DFT results

We ran hybrid DFT (HSE06) on substitutional Y (Y_Pa) in alpha-Pa (site fraction 1/32) (remark: doubtful: it includes the strain energy of another functional's geometry) and found that its substitutional energy is 1.01 eV. When a Cr-on-W substitution (Cr_W) in AlCo2W (P4/mmm, #123) (site fraction 1/8) is calculated with DFT (PBEsol), the electronic density of states near the Fermi level (within about 0.4 eV) is 0.611 states/eV per atom. When Co2RhMo (P3m1, #156) is calculated with hybrid DFT (HSE06), the net magnetic moment μ is 1.02 μ_B/atom. When neutral H at an interstitial site (H_i) in SnLa4AsS2 (P2/m, #10) (32-atom cell, chemical potentials of the pure elements) is calculated with DFT (r2SCAN), the formation energy E_f is -0.22 eV. When the (010) surface plane of Au3Sb2 (Pbam, #55) (slab thickness = 12.6 Å) is calculated with MVS, the calculated band gap is 0.00 eV. When the (100) surface plane of VZn2AcN4 (I-42m, #121) (slab thickness = 5.3 Å) is calculated with hybrid DFT (HSE06), the calculated smallest valence-to-conduction band gap at the same k-point is 1.365 eV. When a neutral Rh-on-Ru antisite (Rh_Ru) in RhRuTe4 (P21/c, #14) (24-atom cell, chemical potentials of the pure elements) is calculated with PET-OMat-S (machine-learned potential), the formation energy E_f is -0.21 eV. When the (100) surface plane of HgCdOSe (Pca21, #29) (slab thickness = 13.4 Å) is calculated with DFT (LDA), the conduction band minimum below the vacuum level is 5.39 eV. When In4Bi3SbO8 (R-3m) is calculated with HSEsol (remark: doubtful), the electronic density of states near the Fermi level (within about 0.4 eV) is 0.152 states/eV per atom. We ran rev-vdW-DF2 on a Pd-on-Al substitution (Pd_Al) (site 2 of 2) in D022 Al3Ti (I4/mmm, #139) (site fraction 1/27) (remark: doubtful: it includes the strain energy of another functional's geometry) and found that its substitutional energy is -0.20 eV. When Hf2TiS2Se4 (P-3m1) is calculated with HSE06+D3(BJ) (remark: doubtful: the average over energy may be far from the value at the Fermi level itself, and can even change the other way), the electronic density of states near the Fermi level (within about 0.4 eV) is 0.088 states/eV per atom. When Al2NiSr (R3m, #160) is calculated with DFT (LDA), the electronic density of states near the Fermi level (within about 0.4 eV) is 0.584 states/eV per atom.